Simulation summary

Crystal & Symmetry & Case & Method & Remark & Surface energy per unit area [J/m2] \\
\hline
Mg$_4$Cu$_2$Zn(0001) & No. 166 & 14.1 Å thick & HSEsol & doubtful: it includes the strain energy of another functional's geometry & 0.92 \\
Ni$_2$SeTe$_2$(100) & No. 2 & 10.9 Å thick & BLYP & doubtful: it includes the strain energy of another functional's geometry & 0.07 \\
HfNb$_2$Si$_2$(100) & No. 127 & 3.4 Å thick & HISS+SOC & doubtful: it includes the strain energy of another functional's geometry & 3.08 \\
KBaSb(110) & No. 216 & 11.5 Å thick & r²SCAN & - & 0.37 \\
RhSbO$_4$(010) & No. 14 & 6.9 Å thick & r²SCAN & doubtful: this method may have relaxed the cell to another structure than the given one & 1.57 \\
Sc$_4$GaAlN$_2$(11$\bar{2}$0) & No. 187 & 6.4 Å thick & DFT-LDA & doubtful: it includes the strain energy of another functional's geometry & 1.69 \\
FeCo5 & P-62m & (10-10) surface, 7.4 Å film & MACE-MPA-0 (machine-learned potential) & - & 2.56 \\
Cd$_2$SnSiP$_4$(100) & No. 82 & 14.4 Å thick & r²SCAN+SOC & doubtful: it includes the strain energy of another functional's geometry & 0.90 \\
InAlPSb(11$\bar{2}$0) & No. 160 & 8.4 Å thick & DFT-LDA & doubtful: it includes the strain energy of another functional's geometry & 0.46 \\
BaCu4P2 & C2/m & (110) surface, 3.8 Å film & r²SCAN+SOC & - & 0.94 \\
AuCuSi(110) & No. 216 & 4.0 Å thick & r²SCAN & - & 0.92 \\
Sc$_3$RhIn$_3$Sn$_2$(10$\bar{1}$0) & No. 189 & 19.0 Å thick & rev-vdW-DF2 & doubtful: it includes the strain energy of another functional's geometry & 0.81 \\